Computed values

crystal & space group & system & functional & remark & result \\
\hline
4H-SiC(0001), with one H on each top Si atom, after adsorbing 2.0 HF per nm² & - & 0.98 nm² cell & HSE06//r2SCAN+rVV10 & a rebuilt layer, which a real surface needn't reach; on the hexagonally stacked one of this polytype's two terraces; r2SCAN+rVV10 missed its lab check on level shifts & VBM of the upper half of the slab vs. vacuum -7.07 eV; E_CBM − E_vac for the slab's top half -3.40 eV \\
bare β-Si3N4(0001) & - & band of the wag of CH2 bonded to C and N (2 modes per cell) at the reacting site after the step Hf(NEtMe)4 → Hf(NEtMe)3* + NEtMe*, 1.5 nm² cell & r2SCAN+rVV10 & not checked against measurements; the product may have lower forms & integrated IR absorption intensity per cell, polarised along the surface normal 4.7 km/mol \\
Al & Fm-3m & randomly placed interstitial O atoms, 2.9 per 100 lattice sites & r2SCAN on PBEsol geometries & - & approximate Al share of the projected DOS at the Fermi level 98 %; approximate O share of the projected DOS at the Fermi level 2 % \\
amorphous HfO2 with 6.7 OH per nm² & - & surface O atom (bonded to H and 2 Hf; 1.3 Å below the surface's top heavy atom; one of 5 alike) & r2SCAN ΔSCF on r2SCAN+rVV10 geometries & its lab check passed, but had no case like this; one small patch, and a learned potential made the glass & EB(O 1s) (E_vac = 0, calibrated to one experimental line) 536.52 eV; O 1s binding energy shift relative to the substrate peak 2.17 eV; initial-state term of ΔEB(O 1s) relative to the substrate line 0.99 eV; relaxation contribution to the O 1s chemical shift with respect to the substrate peak 1.18 eV \\
NH3* on bixbyite Y2O3(111) fluorinated to 9.3 F per nm² & - & coverage 0.52 per nm², intact & r2SCAN+rVV10 & one of several forms of this termination & total Bader charge summed over the adsorbate atoms, net of nuclear charge 0.07 e; vacuum-level change caused by the adsorbate -0.42 eV \\
AbC AcB-stacked antiparallel bilayer HfS2 & - & at -4% biaxial strain, sites lettered from the bottom, anions in capitals & optB86b-vdW & not checked against measurements & out-of-plane potential difference (top minus bottom, in vacuum) 82.6 mV; interlayer shear mode (SM) frequency for rigid layers 13.2 cm^-1; rigid-layer breathing mode frequency 31.7 cm^-1; mean on-site electrostatic potential of the top layer with respect to that of the bottom layer 70.2 mV \\
surface-fluorinated monoclinic HfO2(-111) (F coverage: 18.3 atoms/nm²) & - & reaction Hf(OCH3)3* + F* → Hf vacancy + HfF(OCH3)3(g) at a top Hf atom (originally bonded to already come out onto the surface, 6.3 Å from its site, and has 6 F), in a rebuilt form of the surface, 1.31 nm² cell & ωB97M-V//r2SCAN+rVV10 & not checked against measurements; includes a rearrangement of the surface; the surface has many rebuilt forms, and lower ones may exist; the surface is metastable, as it has a lower form & desorption energy (E_des) of the etch product 3.83 eV \\
clean MgO(100) & - & surface Mg atom (bonded to 5 O, and to F of the adsorbate; level with the adsorbate-free surface's top heavy atom; one of 4 alike) beside intact adsorbed SiF4, coverage 0.71 per nm² & r2SCAN+rVV10 & - & length of the shortest magnesium–oxygen bond 2.00 Å; maximum Mg–O bond length 2.25 Å; Mg(surface)-F(adsorbate) bond distance 2.19 Å \\